Simulation summary

Q: What does M05-2X give for Ba₃CaHf₂O₈ (P3̄m1, #164)?
A: The calculated smallest direct gap is 8.133 eV.